{"formula": "an O vacancy holding one H in amorphous In-Ga-Sn-Zn oxide (In:Ga:Sn:Zn = 2:1:1:2)", "case": "mean over sites", "xc": "r²SCAN", "remark": "a learned potential made the glass; not checked against measurements", "energy of reaction per H for incorporation of H from H2 gas into the vacancy, q = 0 before and +1 after filling, EF at CBM (negative = exothermic) [eV]": -0.67, "energy of reaction per H for incorporation of H from H2 gas into the vacancy, q = +2 before and +1 after filling, EF at CBM (negative = exothermic) [eV]": 0.07}
{"formula": "an O vacancy holding one H in amorphous In-Y oxide (In:Y = 5:1)", "case": "mean over sites", "xc": "r²SCAN", "remark": "a learned potential made the glass; not checked against measurements", "energy of reaction per H for incorporation of H from H2 gas into the vacancy, q = 0 before and +1 after filling, EF at CBM (negative = exothermic) [eV]": -0.57, "energy of reaction per H for incorporation of H from H2 gas into the vacancy, q = +2 before and +1 after filling, EF at CBM (negative = exothermic) [eV]": 0.02}
{"formula": "H_O (one H on an O site) in amorphous In-Sn-Zn oxide with In:Sn:Zn = 3:1:2", "case": "averaged over sites", "xc": "DD-PBE0", "remark": "a learned potential made the glass; not checked against measurements", "energy of reaction per H for incorporation of H from H2 gas into the vacancy, q = 0 before and +1 after filling, EF at CBM (negative = exothermic) [eV]": -0.35, "energy of reaction per H for incorporation of H from H2 gas into the vacancy, q = +2 before and +1 after filling, EF at CBM (negative = exothermic) [eV]": -0.33}
{"formula": "H_O (one H on an O site) in amorphous In-Al-Zn oxide with In:Al:Zn = 3:1:2", "case": "averaged over sites", "xc": "DD-PBE0", "remark": "a learned potential made the glass; not checked against measurements", "energy of reaction per H for incorporation of H from H2 gas into the vacancy, q = 0 before and +1 after filling, EF at CBM (negative = exothermic) [eV]": -0.18, "energy of reaction per H for incorporation of H from H2 gas into the vacancy, q = +2 before and +1 after filling, EF at CBM (negative = exothermic) [eV]": -0.57}